BaSr$_3$Ti$_4$O$_{12}$ (space group Im-3m, cubic) | r2SCAN+rVV10 | magnetic moment: 0.00 μB per atom
NiTi$_2$Mo$_7$S$_{18}$ (space group Cm, monoclinic) | DFT-r2SCAN | magnetic moment: 0.00 μB per atom
Mg$_4$Rh$_3$Pt$_9$ (space group Pm-3m, cubic) | DFT-r2SCAN | magnetic moment: 0.00 μB per atom
CuAlS$_2$ (space group Pmc2$_1$, orthorhombic) | r2SCAN+rVV10 | magnetic moment: 0.00 μB per atom
Sc$_3$B$_4$Br (space group P-6m2, hexagonal) | DFT-r2SCAN | magnetic moment: 0.00 μB per atom
LiBTeO$_5$ (space group P-1, triclinic) | DFT-r2SCAN | magnetic moment: 0.00 μB per atom
SrMnHf$_2$S$_6$ (space group C2/m, monoclinic) | DFT-r2SCAN | magnetic moment: 0.00 μB per atom
TiNiRh$_2$ (space group Cmcm, orthorhombic) | DFT-r2SCAN | magnetic moment: 0.26 μB per atom
BiMgSbO$_6$ (space group P4$_2$nm, tetragonal) | DFT-r2SCAN | magnetic moment: 0.00 μB per atom
Er$_3$Co$_2$Ge$_3$ (space group Cmcm, orthorhombic) | DFT-r2SCAN (remark: 4f moments left out) | magnetic moment: 0.00 μB per atom
RbBaZrNbO6 (space group P42/mmc) | DFT-r2SCAN | magnetic moment: 0.00 μB per atom
Sc$_3$Cu$_4$Au (space group P4/mmm, tetragonal) | DFT-r2SCAN | magnetic moment: 0.00 μB per atom
LiGeSi$_2$As$_3$ (space group P6$_3$/m, hexagonal) | r2SCAN+rVV10 | magnetic moment: 0.00 μB per atom
Sc$_6$Zr$_2$N$_7$ (space group Fm-3m, cubic) | DFT-r2SCAN | magnetic moment: 0.00 μB per atom
Ti$_3$WN$_5$ (space group Cmmm, orthorhombic) | DFT-r2SCAN | magnetic moment: 0.00 μB per atom
PaNi$_5$ (space group F-43m, cubic) | DFT-r2SCAN | magnetic moment: 0.15 μB per atom
SrZnSi (space group I4$_1$md, tetragonal) | DFT-r2SCAN | magnetic moment: 0.00 μB per atom
ZnAl$_2$SiN$_4$ (space group Pc, monoclinic) | DFT-r2SCAN | magnetic moment: 0.00 μB per atom
Ca$_3$ThN$_3$ (space group Pm-3m, cubic) | r2SCAN+rVV10 (remark: the magnetic order is undecided) | magnetic moment: 0.14 μB per atom
LaY$_3$Hf$_2$Ta$_2$N$_{10}$ (space group P1, triclinic) | DFT-r2SCAN | magnetic moment: 0.00 μB per atom
OsBe$_5$ (space group F-43m, cubic) | DFT-r2SCAN | magnetic moment: 0.00 μB per atom
Ba$_2$HfS$_4$ (space group I4/mmm, tetragonal) | r2SCAN+rVV10 | magnetic moment: 0.00 μB per atom
Y$_2$MgZrO$_6$ (space group P2$_1$/c, monoclinic) | DFT-HSE06 | magnetic moment: 0.00 μB per atom
Lu$_6$Nb$_6$C$_{11}$ (space group C2/m, monoclinic) | DFT-r2SCAN | magnetic moment: 0.00 μB per atom